Formula, Space group, Functional, Remark, Result
CHfSnTa, P-3m1, r2SCAN meta-GGA, -, mean interband ε2 from 800 to 2500 nm 32
CuO8ScW2, P-1, r2SCAN meta-GGA, -, mean Bader charge (Cu) 0.86 e; mean Bader charge (Sc) 2.20 e; mean Bader charge (W) 3.07 e; mean Bader charge (O) -1.15 e
PdSbSe4, C2/m, r2SCAN+rVV10, -, "electrons per atom (filled shells, Pd 4d) 8.7; band centre from the Fermi level (filled shells, Pd 4d) -4.30 eV; electrons per atom (filled shells, Sb 5s) 1.7; band centre from the Fermi level (filled shells, Sb 5s) -9.77 eV; electrons per atom (filled shells, Sb 5p) 2.6; electrons per atom (filled shells, Se 4p) 4.3"
SbOBr (antimonyl bromide), C2/m, r2SCAN+rVV10 shifted to the HSE06 gap, -, onset of direct absorption at 1 per μm 3.02 eV; theoretical onset above band gap 0.01 eV; onset of direct absorption at 10 per μm 3.78 eV; direct absorption at 589 nm 0.00 per μm; efficiency of an ideal solar cell 0.5 μm thick by direct absorption 4.2 %
SiI3 (disilicon hexaiodide), R-3, r2SCAN+rVV10, -, electron density of states mass 3.9 m_e; effective density of conduction states at 300 K 1.9e+20 per cm³; distance to the next conduction band 0.33 eV; hole mass 2.0 m_e; hole density of states mass 4.2 m_e; effective density of valence states at 300 K 2.2e+20 per cm³
La2ZnGa3Al4, P-4m2, r2SCAN meta-GGA, -, interband ε2 (3 eV) 22; interband ε2 (5 eV) 6.9
Y3Pd20Ge6, Fm-3m, r2SCAN meta-GGA, -, plasma frequency 2.77 eV; rms Fermi velocity 3.66 ×10⁵ m/s; resistivity times mean free path 25.5 ×10⁻¹⁶ Ω m²
Ba2InLaTe5, Cmc2_1, r2SCAN+rVV10, -, mean Bader basin volume (Ba) 28.9 Å³; mean Bader basin volume (La) 23.6 Å³; mean Bader basin volume (In) 23.6 Å³; mean Bader basin volume (Te) 46.4 Å³
Pt3W, Pmmn, r2SCAN meta-GGA, -, states at the Fermi level 0.60 per eV per atom
ordered Hf0.5Ti0.5Nb3, Cmmm, r2SCAN meta-GGA, "metallic, and in good metals electrons carry most of the heat", bulk over shear modulus 5.04; longitudinal sound speed 4.65 km/s; transverse sound speed 1.84 km/s; mean sound speed 2.09 km/s; Debye temperature 236 K; minimum lattice thermal conductivity 0.67 W/(m K)
CuS5TiY2, Cmc2_1, r2SCAN meta-GGA, -, mean Bader charge (Y) 2.02 e; mean Bader charge (Cu) 0.48 e; mean Bader charge (Ti) 1.66 e; mean Bader charge (S) -1.24 e
FHKO3P, P2_1, HSE06 hybrid DFT, -, theoretical band gap 7.2 eV